First-principles data

We ran r2SCAN+rVV10 on a neutral Ag vacancy in BaAg2BSe4 in I-42m (32-atom cell) and found that its mean density of states in a window of roughly ±0.4 eV centred on EF is 0.356 states/eV per atom.
When a hafnium substitutional on tantalum (11-fold site) in orthorhombic B1 Ru1 Ta1 in Pmma, #51 (1 out of 12) is calculated with r2SCAN-L (remark: doubtful: the cells may differ in a second way, such as a distortion that only some of them made, so their differences needn't come from the stated change), the mean density of states in a window of roughly ±0.4 eV centred on EF is 0.465 states/eV per atom.
When tetragonal Ge3 Ti4 V1 in I4/mcm, #140 is calculated with DFT-PBEsol, the mean density of states in a window of roughly ±0.4 eV centred on EF is 0.873 states/eV per atom.
We ran N12 on SnMoO4 in I41md (remark: not the ground state) and found that its mean density of states in a window of roughly ±0.4 eV centred on EF is 0.335 states/eV per atom, its spin polarization ratio near the Fermi energy is 23.04 % and its largest single-site spin moment (m_max) is 1.534 Bohr magnetons.